Cu (space group Fm-3m), free-standing 1.07 nm thick (100) film, 6 atomic layers, with 7.8 Cl atoms/nm² adsorbed in an ordered layer on the top face, 300 K, current along [001]; DFT-r2SCAN (remark: not checked against measurements); ballistic conductance per width (Fermi level shifted by -0.2 eV) 10.6 G₀/nm; ballistic conductance per width (Fermi level shifted by -0.1 eV) 9.57 G₀/nm; ballistic conductance per width (Fermi level shifted by +0.1 eV) 9.85 G₀/nm; ballistic conductance per width (Fermi level shifted by +0.2 eV) 11.8 G₀/nm
Pd (palladium) (space group Fm-3m, no. 225), one iodine atom captured by a single vacancy, vacancies in thermal equilibrium, I2 partial pressure of 1 bar, neglecting compound formation; PBEsol on rescaled r2SCAN geometries (remark: not checked against measurements; run without spin, though r2SCAN would give the crystal moments); log10 of the solubility in I atoms per host atom (100 °C) -6.9; log10 of the solubility in I atoms per host atom (400 °C) -5.7; log10 of the solubility in I atoms per host atom (800 °C) -5.1
Sb-for-S substitution in a freestanding monolayer of GaS; r2SCAN+rVV10; most stable charge with Fermi level in mid gap -1 e
Ge(100)-(2×1), with one H on each dimer atom, band of the C-C stretch of CH3 bonded to C (mixed with the rock of CH3 bonded to C; N-C stretch of CH2 bonded to C and N; the lower in wavenumber of 2 such; 3 modes per cell) at the reacting site after the step Ge-H* + Hf(NEtMe)4 → Ge-Hf(NEtMe)3* + HNEtMe, 1.3 nm² cell; r2SCAN+rVV10 (remark: the product may have lower forms); harmonic wavenumber (intensity-weighted mean) 900 cm-1; harmonic wavenumber with D in place of H 737 cm-1
homogeneous gas reaction in which HfH<sub>3</sub>I and AlH<sub>3</sub> swap ligands to yield HfH<sub>4</sub> and AlH<sub>2</sub>I; PW6B95-D3(BJ)//ωB97X-D3(BJ) (remark: not checked against measurements); reaction enthalpy at 298 K 53.6 kJ/mol
homogeneous gas reaction in which CuI and SiH<sub>2</sub>Cl<sub>2</sub> swap ligands to yield CuH and SiHCl<sub>2</sub>I; collision-limit rate theory on r2SCAN-D4//ωB97X-D3(BJ) (remark: not checked against measurements; no saddle was found, and the real rate may be far lower; a second search found a slower path, over a saddle); log10 of an upper bound on the rate constant in cm³ molecule⁻¹ s⁻¹ (100 °C, high-pressure limit) -20.5; log10 of an upper bound on the rate constant in cm³ molecule⁻¹ s⁻¹ (200 °C, high-pressure limit) -18.1; log10 of an upper bound on the rate constant in cm³ molecule⁻¹ s⁻¹ (300 °C, high-pressure limit) -16.6; log10 of an upper bound on the rate constant in cm³ molecule⁻¹ s⁻¹ (400 °C, high-pressure limit) -15.5
Al<sub>2</sub>SbAs (space group P-4m2, no. 115), In<sub>Al</sub> center, ordered structure, atoms exchanged with the bulk elements; DFT-HSE06 (remark: not checked against measurements); formation energy with Fermi level in mid gap 0.42 eV; most stable charge with Fermi level in mid gap 0.00 e; formation energy with Fermi level at valence band top (charge 0) 0.42 eV
the gas-phase dissociative ionization e⁻ + Nb(iPr)F4 → Nb(iPr)F3 + F⁺ + 2 e⁻; ωB97M-V//ωB97X-D3(BJ) (remark: not checked against measurements); thermochemical threshold energy at 0 K 22.77 eV
α-alumina, Re<sub>Al</sub> center, charge -2, atom: O with 3 Al at 1.77 to 1.90 Å and 1 Re at 2.16 Å, 2.2 Å from the defect; HSE06 ΔSCF on r2SCAN geometries (remark: such values missed their lab check); core-level O 1s binding-energy shift (relative to the perfect crystal) -1.57 eV
baddeleyite-type hafnium oxide, Rh<sub>Hf</sub> center, charge 0, spin 1/2, about C1 symmetry, nucleus: Hf with 7 O at 2.04 to 2.22 Å, 3.17 Å from the atom with the most spin; PBEsol on HSE06 geometries (remark: hardly checked against measurements for such a metal; the isotropic part lacks core polarization); isotropic ¹⁷⁷Hf hyperfine coupling a 12.7 MHz; axial ¹⁷⁷Hf hyperfine coupling b (A∥ = a + 2b) 1.06 MHz
Hf(NMe2)4 adsorbed on β-Si3N4(0001) with 6.0 Cl and 6.0 NH per nm², 0.67 intact molecules per nm²; HSE06-D3//r2SCAN+rVV10 (remark: not checked against measurements); adsorption energy (negative if bound) -0.65 eV
Rh(CH<sub>3</sub>C(O)CHC(CH<sub>2</sub>)O)(C<sub>2</sub>H<sub>4</sub>)<sub>2</sub>* → Rh(C<sub>2</sub>H<sub>4</sub>)<sub>2</sub>* + CH<sub>3</sub>C(O)CHC(CH<sub>2</sub>)O* on Rh(100); rev-vdW-DF2 (remark: this method puts whole depositions too far uphill); reaction energy (each species adsorbed separately) -0.67 eV